DFT results

DFT-r2SCAN predicts that Sn_Nb in ferroelectric LiNbO3 (No. 161) (remark: this charge state isn't settled) has a nearest-neighbour distance dNN of Sn (neighbour: O), charge +3 of 1.96 angstrom and a Sn off-site displacement, q = +3 of 0.37 angstrom.